First-principles data

crystal & symmetry & system & method & remark & result \\
\hline
Ra2SrCaBr8 & C2/m & - & DFT-HSE06 & - & highest zone-centre vibration of the computed cell 149.8 cm⁻¹; energy of mixing from RaSrBr4 and RaCaBr4 in the R-3m structure 1.260 meV/atom \\
Zr3MoSi2 & Cmmm & - & DFT-HSE06 & - & energy of formation -0.56 eV per atom \\
SrPbSn2O6 & R3 & - & DFT-HSE06 & - & calculated band gap 3.66 eV \\
CdZn2Te3 & Cc & - & evGW0@r2SCAN & - & calculated band gap 2.17 eV \\
Ag5Au & Pmmm & - & GAM & - & volume 19.2 Å³ per atom \\
TiNbSe4 & P2/m & - & DFT-r2SCAN & doubtful: it includes the strain energy of another functional's geometry & energy of formation -1.12 eV per atom \\
PtN2 & Pa-3 & +0.8% biaxial strain in the (001) plane & DFT-HSE06 & - & calculated band gap 2.25 eV \\
Rb2Mg2H4ClF & I4/mmm & - & DFT-HSE06 & - & calculated band gap 3.08 eV \\
BaSrBiSbO6 & Cm & - & DFT-PBEsol & - & volume 15.1 Å³ per atom \\
ordered Ge0.25Si0.75 & P2/m & - & DFT-HSE06 & - & volume 20.7 Å³ per atom \\
BaSrMo2O8 & Pm & +1.6% biaxial strain in the (100) plane & DFT-r2SCAN & - & volume 16.6 Å³ per atom \\
TiSiO4 & F-43m & - & DFT-PBEsol & without LO-TO splitting & top optical phonon 1071 cm⁻¹ \\